First-principles data

According to DFT-LDA, Zr8Fe3Ni (P422, #89) has a density of states within about 0.4 eV of the Fermi energy of 1.122 states/eV per atom.

According to r2SCAN meta-GGA, Ag2ThAu2Se4 (C2/m) has a cell volume per atom of 22.9 Å³/atom.

According to r2SCAN meta-GGA, W3VC4 (Pmm2, #25) has a cell volume per atom of 10.1 Å³/atom.

According to DFT (PBEsol), IrGaS (Pmn21, #31) (remark: doubtful) has an average electronic part of the relative permittivity of 20.27 and an isotropically averaged refractive index n(λ → ∞) of 4.503.

According to HSE06 hybrid DFT, V6CN2 (P312, #149) has an elastic stiffness c33 of 530.6 GPa, an elastic stiffness c44 of 167.4 GPa, a Poisson's ratio (Voigt–Reuss–Hill average) of 0.270, a longitudinal acoustic velocity (polycrystalline average) of 9.128 km/s, a shear sound speed (polycrystalline) of 5.123 km/s and a Debye characteristic temperature from elastic data of 782.2 K.

According to HSE06 hybrid DFT, GaBNSb (Pmc21, #26) has a formation energy from the elements of 0.03 eV/atom.

According to DFT (PBEsol), Ba2Sr2P2O (I4/mmm, #139) has a frequency of the lowest Γ-point optical mode (negative values denote imaginary frequencies) of 45.95 1/cm.

According to DFT-LDA, VS (P-6m2, #187) (same cell size and shape as NbS) has a density of states within about 0.2 eV of the Fermi energy of 0.937 states/eV per atom and a ⟨vF⟩ of 2.965 10⁵ m/s.

At the r2SCAN meta-GGA level, MgCd2Zn3Te6 (Pmm2, #25) (remark: without LO-TO splitting) shows a highest Γ-point phonon frequency of 289 1/cm.

At the DFT (PBEsol) level, Ti3Ag (P4/mmm, #123) shows a formation energy from the elements of -0.04 eV/atom.

According to DFT (PBEsol), Gd2MnFe2 (Immm) (remark: without LO-TO splitting) has a highest Γ-point phonon frequency of 229 1/cm.

According to WC, Cu3Sc3SiSe8 (P-4, #81) (remark: doubtful: it includes the strain energy of another functional's geometry) has a formation energy from the elements of -0.82 eV/atom.

According to optB88-vdW, TaTe2H (R3m, #160) has a bulk elastic modulus of 48 GPa.

At the DFT-LDA level, Sr2MgS3 (P-3m1, #164) shows an effective mass of electrons of 0.42 m₀.

According to DFT (PBEsol), SrLaIr4 (F-43m, #216) has a density of states within about 0.2 eV of the Fermi energy of 0.998 states/eV per atom, a GH of 57.36 GPa, an E_VRH of 155.7 GPa, an elastic stiffness c11 of 244.9 GPa, an elastic stiffness c12 of 149.2 GPa and an elastic stiffness c44 of 64.77 GPa.

At the DFT-LDA level, Y4Ga3Si (Cm) shows a formation energy from the elements of -0.79 eV/atom.

According to r2SCAN meta-GGA, Sr2GaO4 (I4/mmm) (on the lattice of Sr2AlO4) has an average nearest-neighbor distance of 2.085 Å and an average distance from the Ga site to its 6 nearest neighbors of 1.938 Å.

At the r2SCAN meta-GGA level, Nowotny–Juza LiMgAs shows a cell volume per atom of 19.5 Å³/atom.

According to HSE06 hybrid DFT, Zn2Sn2S3Se (Cm, #8) has a calculated energy gap of 1.49 eV.

At the DFT (PBEsol) level, InGa2PAs2 (I-4m2, #119) shows a formation energy from the elements of -0.27 eV/atom.

At the TPSS level, Ag4SnSb (P4mm) shows a density of states within about 0.4 eV of the Fermi energy of 0.315 states/eV per atom.

According to DFT (PBEsol), K3AgBr3I (Cm) (remark: doubtful) has a hole effective mass (harmonic mean over directions) of 4.519 m₀.

According to DFT-LDA, BaCo2O6 (P-31m, #162) has a density of states within about 0.4 eV of the Fermi energy of 0.807 states/eV per atom and a maximum spin magnetic moment on a single atom of 0.000 Bohr magnetons.

According to DD-r2SCANH, NaInSTe (Cc, #9) has a calculated Eg^dir of 3.030 eV.